Calculations on a Zn atom (bonded to 3 O; to 4 O without the defect; 2.05 Å from the defect) at an O vacancy with one H 2.6 Å away (charge -1; as H on metal; the missing O was bonded to 4 Zn; the metals nearest to the vacant site are Zn at 1.5 Å, Zn at 1.6 Å, Zn at 1.8 Å, Zn at 2.1 Å and Zn at 3.5 Å) in amorphous Ga-Zn-O with Ga:Zn = 1:2 with DFT (r2SCAN) (remark: such values missed their lab check; a learned potential made the glass; metals trap two of the electrons, and in HSE06 such forms are almost never as stable as charge +1) yield a quadrupole coupling C_Q of ⁶⁷Zn of 34.1 MHz and a field-gradient asymmetry η of 0.77.